Simulation summary

With PBEsol on HSE06 geometries, we obtain for Al on Hf's site next to Al on Zr's site in HfZrO4 in Pc (polar orthorhombic phase, Hf and Zr in alternate (001) planes, charge -1, spin 1/2, about C1 symmetry, nucleus: Hf with 7 O at 2.00 to 2.42 Å, 2.42 Å from the atom with the most spin) (remark: this charge is never the stable one) a Voronoi atomic spin population ρ of -0.006 electrons.